{"formula": "TiO(SeO4)", "sg": "Pnma", "xc": "DFT-r2SCAN", "mean Bader charge (Ti) [e]": 2.40, "mean Bader charge (Se) [e]": 3.12, "mean Bader charge (O) [e]": -1.11}
{"formula": "RbCeCo2Cl8", "sg": "R-3", "xc": "r2SCAN+U+rVV10", "mean Bader charge (Rb) [e]": 0.90, "mean Bader charge (Ce) [e]": 2.11, "mean Bader charge (Co) [e]": 1.22, "mean Bader charge (Cl) [e]": -0.68}
{"formula": "LaNiAsO", "sg": "P4/nmm", "xc": "DFT-r2SCAN", "mean Bader charge (La) [e]": 2.00, "mean Bader charge (Ni) [e]": 0.03, "mean Bader charge (As) [e]": -0.67, "mean Bader charge (O) [e]": -1.35}
{"formula": "Sr3Co2Ga3", "sg": "C2/m", "xc": "DFT-r2SCAN", "mean Bader charge (Sr) [e]": 1.30, "mean Bader charge (Co) [e]": -0.60, "mean Bader charge (Ga) [e]": -0.90}
{"formula": "Na2Li3IrO6", "sg": "C2/m", "xc": "DFT-r2SCAN", "mean Bader charge (Na) [e]": 0.86, "mean Bader charge (Li) [e]": 0.91, "mean Bader charge (Ir) [e]": 2.37, "mean Bader charge (O) [e]": -1.14}
{"formula": "NbWO5", "sg": "C2/c", "xc": "r2SCAN+U", "mean Bader charge (Nb) [e]": 2.92, "mean Bader charge (W) [e]": 2.95, "mean Bader charge (O) [e]": -1.17}
{"formula": "Sr2Ir3PtSn4", "sg": "P-4m2", "xc": "DFT-r2SCAN", "mean Bader charge (Sr) [e]": 1.44, "mean Bader charge (Ir) [e]": -1.33, "mean Bader charge (Pt) [e]": -1.00, "mean Bader charge (Sn) [e]": 0.53}
{"formula": "C9H21P", "sg": "P-1", "xc": "r2SCAN+rVV10", "mean Bader charge (C) [e]": -0.18, "mean Bader charge (H) [e]": 0.00, "mean Bader charge (P) [e]": 1.54}
{"formula": "Sr3Pd3Sn", "sg": "Cmcm", "xc": "DFT-r2SCAN", "mean Bader charge (Sr) [e]": 1.32, "mean Bader charge (Pd) [e]": -1.15, "mean Bader charge (Sn) [e]": -0.49}
{"formula": "MgCuAgAu", "sg": "P4/nmm", "xc": "DFT-r2SCAN", "mean Bader charge (Mg) [e]": 1.61, "mean Bader charge (Cu) [e]": -0.19, "mean Bader charge (Ag) [e]": -0.32, "mean Bader charge (Au) [e]": -1.10}
{"formula": "Ba2Cu2CmNbO8", "sg": "P4/mmm", "xc": "r2SCAN+U", "mean Bader charge (Ba) [e]": 1.59, "mean Bader charge (Cu) [e]": 1.10, "mean Bader charge (Cm) [e]": 2.11, "mean Bader charge (Nb) [e]": 2.86, "mean Bader charge (O) [e]": -1.29}
{"formula": "Pd4In3Ga", "sg": "R3", "xc": "DFT-r2SCAN", "mean Bader charge (Pd) [e]": -0.56, "mean Bader charge (In) [e]": 0.60, "mean Bader charge (Ga) [e]": 0.45}
{"formula": "CaMn3N3", "sg": "P21/m", "xc": "DFT-r2SCAN", "mean Bader charge (Ca) [e]": 1.46, "mean Bader charge (Mn) [e]": 1.11, "mean Bader charge (N) [e]": -1.60}
{"formula": "KEuGe2O6", "sg": "C2/c", "xc": "DFT-r2SCAN", "mean Bader charge (K) [e]": 0.88, "mean Bader charge (Eu) [e]": 2.18, "mean Bader charge (Ge) [e]": 2.43, "mean Bader charge (O) [e]": -1.32}
{"formula": "C13H9CdNO4", "sg": "C2/c", "xc": "r2SCAN+rVV10", "mean Bader charge (N) [e]": -1.34, "mean Bader charge (H) [e]": 0.09, "mean Bader charge (Cd) [e]": 1.37, "mean Bader charge (C) [e]": 0.32, "mean Bader charge (O) [e]": -1.25}
{"formula": "SrIrZnGa", "sg": "R3m", "xc": "DFT-r2SCAN", "mean Bader charge (Sr) [e]": 1.38, "mean Bader charge (Ir) [e]": -1.59, "mean Bader charge (Zn) [e]": 0.00, "mean Bader charge (Ga) [e]": 0.21}
{"formula": "C4H12Cl4Se2Te", "sg": "P21/c", "xc": "r2SCAN+rVV10", "mean Bader charge (C) [e]": -0.25, "mean Bader charge (H) [e]": 0.09, "mean Bader charge (Te) [e]": 1.54, "mean Bader charge (Se) [e]": 0.33, "mean Bader charge (Cl) [e]": -0.58}
{"formula": "ZrPtGa2", "sg": "Cmcm", "xc": "DFT-r2SCAN", "mean Bader charge (Zr) [e]": 1.61, "mean Bader charge (Pt) [e]": -1.65, "mean Bader charge (Ga) [e]": 0.02}
{"formula": "YCuTe2", "sg": "P2/m", "xc": "r2SCAN+rVV10", "mean Bader charge (Y) [e]": 1.82, "mean Bader charge (Cu) [e]": 0.20, "mean Bader charge (Te) [e]": -1.01}
{"formula": "Li2Ni3RhO8", "sg": "C2/m", "xc": "r2SCAN+U", "mean Bader charge (Li) [e]": 0.90, "mean Bader charge (Ni) [e]": 1.48, "mean Bader charge (Rh) [e]": 1.61, "mean Bader charge (O) [e]": -0.98}
{"formula": "CsCaTmBr6", "sg": "P312", "xc": "r2SCAN+rVV10", "mean Bader charge (Cs) [e]": 0.88, "mean Bader charge (Ca) [e]": 1.56, "mean Bader charge (Tm) [e]": 2.05, "mean Bader charge (Br) [e]": -0.75}
{"formula": "Ba4Pu3MoO12", "sg": "P-1", "xc": "r2SCAN+U", "mean Bader charge (Ba) [e]": 1.58, "mean Bader charge (Pu) [e]": 2.38, "mean Bader charge (Mo) [e]": 2.34, "mean Bader charge (O) [e]": -1.32}
{"formula": "Ca2Au3Ga4Al", "sg": "P-4m2", "xc": "DFT-r2SCAN", "mean Bader charge (Ca) [e]": 1.44, "mean Bader charge (Au) [e]": -1.30, "mean Bader charge (Ga) [e]": -0.04, "mean Bader charge (Al) [e]": 1.18}
{"formula": "ZrNbMoIr", "sg": "F-43m", "xc": "DFT-r2SCAN", "mean Bader charge (Zr) [e]": 1.52, "mean Bader charge (Nb) [e]": 1.03, "mean Bader charge (Mo) [e]": -0.51, "mean Bader charge (Ir) [e]": -2.04}